First-principles data

Compound; Symmetry; System; Functional; Remark; Result; experimental value
D022 NbPd3; I4/mmm; point defect Zn_Pd (site 2 of 2), 1 of 27 replaced; r2SCAN+SOC; -; density of states N(E) averaged over approximately E_F ± 0.4 eV 0.499 states/eV per atom; -
Cd5S3Te2 (11-20) surface; R3m; film thickness 6.4 Å; HSE06 hybrid DFT; -; theoretical band gap 2.35 eV; CdS0.6Te0.4 (alloy): optical gap 1.54 eV (film, direct allowed transition, Tauc plot)
ScIrSn; P4/nmm; Ti substituting for Sc, 1 in 8; HSEsol; doubtful: the average over energy may be far from the value at the Fermi level itself, and can even change the other way; density of states N(E) averaged over approximately E_F ± 0.4 eV 0.248 states/eV per atom; -
ScPd4Ga2Al; R-3m; -; rev-vdW-DF2; doubtful: it includes the strain energy of another functional's geometry; heat of formation -0.76 eV atom⁻¹; -
PbTiO3; P21/m; neutral Pb vacancy, 30-atom cell, from the pure elements; DFT (PBEsol); doubtful: it relaxed to a cell whose proportions differ from the given one's by over 8%; E_form 4.07 eV; -
NaFeGe2O6 pyroxene (1 1 0) surface; -; film thickness 13.1 Å; DFT-LDA; "not the ground state; doubtful: it includes the strain energy of another functional's geometry"; surface formation energy 0.83 J m⁻²; -
Mg2Al2S3Te2; P-3m1; -; PET-MAD-S 1.6+D3(BJ) (machine-learned potential); without LO-TO splitting; highest Γ-point phonon frequency 576 cm⁻¹; -
Sr2La4Sn3O2 (strontium lanthanum tin oxide); I4/mmm; -; r2SCAN+rVV10; -; cell volume per atom 29.7 Å3/atom; -
Pb2Sn2HgS5 (lead tin mercury sulfide); Cm; (0 1 0)-oriented surface, film thickness 8.3 Å; HSE06 hybrid DFT; -; surface formation energy 0.10 J m⁻²; -
Ta6NbWC8 (tantalum niobium tungsten carbide); Immm; point defect V_Ta^0 (site 1 of 3), vs. pure elements, 32 atoms/cell; TM; doubtful: it includes the strain energy of another functional's geometry; E_form 4.32 eV; -
La3Ni4Si2 (lanthanum nickel silicide); C2/m; -; r2SCAN meta-GGA; -; heat of formation -0.58 eV atom⁻¹; -
YHfB4 (yttrium hafnium boride); P-3m1; point defect Ti_Hf, 1 of 9 replaced; PET-OMat-S (machine-learned potential); -; substitution energy 0.32 eV; -
Co3AuN (cobalt gold nitride); Pm-3m; point defect Mn_Au, 1 of 8 replaced; PBEsol+DMFT; -; "long-time d-shell moment in the paramagnet (maximum over sites) 3.952 Bohr magnetons; largest instantaneous d-shell moment m_inst 4.047 Bohr magnetons"; -
Y2HfGa2; P4/mbm; (100) surface, 10.9 Å film; v2-sregTM; -; density of states N(E) averaged over approximately E_F ± 0.2 eV 1.097 states/eV per atom; -
CrZn4Ir4; Cm; -; DFT (PBEsol); -; magnetic moment 0.12 μB per atom; -
SrSc4Zn5 intermetallic; P4/mmm; -; DFT (PBEsol); -; softest optical mode frequency at q = 0 (negative if unstable) 57.40 cm⁻¹; -